Simulation summary

[r²SCAN+rVV10] BiCoLaSn₂ [P4/mmm, #123]: L* = 82, CIELAB a* = -2, CIE b* = 2, CIE 1976 a,b chroma = 3
[r2SCAN] GeScV [P4/nmm, #129]: L* = 77, CIELAB a* = 1, CIE b* = -2, CIE 1976 a,b chroma = 3
[r2SCAN] CuPd₁₂Zn₃ [P4/mmm, #123]: L* = 83, CIELAB a* = 1, CIE b* = 1, CIE 1976 a,b chroma = 2
[r2SCAN] Au₆Ca₂Ga [P3̄m1, #164]: L* = 88, CIELAB a* = 0.00, CIE b* = 5, CIE 1976 a,b chroma = 5
[r2SCAN] Fe2CoB2 [Immm]: L* = 79, CIELAB a* = 1, CIE b* = 4, CIE 1976 a,b chroma = 4
[r2SCAN] Sc4BiSb2Se [P2/m]: L* = 70, CIELAB a* = 0.00, CIE b* = -1, CIE 1976 a,b chroma = 1
[r2SCAN] Sc8IrGa3 [P63mc]: L* = 77, CIELAB a* = -2, CIE b* = 6, CIE 1976 a,b chroma = 6
[r2SCAN] AlB₂Co₂ [Cmmm, #65]: L* = 69, CIELAB a* = 3, CIE b* = 2, CIE 1976 a,b chroma = 4